{"formula": "TlI", "case": "sheet, +1.5% biaxial strain in its plane", "xc": "PBE0@PBE", "EA [eV]": 2.0}
{"formula": "ScSbSe2Te", "case": "2D form, strained +0.5% along both in-plane axes", "xc": "TPSS", "remark": "doubtful", "EA [eV]": 4.2}
{"formula": "Cu2WS2Se2", "case": "2D form, strained -1.6% along both in-plane axes", "xc": "DFT-LDA", "remark": "doubtful", "EA [eV]": 4.3}
{"formula": "SnGeSb4Se8", "case": "sheet", "xc": "DFT-LDA", "remark": "doubtful", "EA [eV]": 5.6}
{"formula": "InSbTe3", "case": "2D form, strained -1.5% along both in-plane axes", "xc": "r²SCAN", "EA [eV]": 5.0}
{"formula": "Ba3SnO4", "case": "sheet", "xc": "PBE+rVV10L", "remark": "doubtful", "EA [eV]": 2.4}
{"formula": "GaSe", "case": "2D form, strained +1.6% along both in-plane axes", "xc": "GGA-PBE", "EA [eV]": 4.3}
{"formula": "Sn2Ge2P2IBr", "case": "2D form, strained +1.5% along both in-plane axes", "xc": "r²SCAN", "remark": "doubtful", "EA [eV]": 4.3}
{"formula": "ordered Sn0.25Ge0.75Se", "case": "2D form, strained +0.8% along both in-plane axes", "xc": "rSCAN", "remark": "doubtful: it relaxed to a cell whose proportions differ from the given one's by over 8%", "EA [eV]": 3.3}
{"formula": "TiMo3S6Se2", "case": "2D form, strained +1% along both in-plane axes", "xc": "GGA-PBE", "remark": "doubtful", "EA [eV]": 5.8}
{"formula": "GeSnI4", "case": "sheet, -1.5% biaxial strain in its plane", "xc": "PBEsol+D3", "EA [eV]": 3.7}
{"formula": "ordered WS1.5Se0.5", "case": "2D form, strained +0.75% along both in-plane axes", "xc": "HSE", "remark": "doubtful", "EA [eV]": 3.4}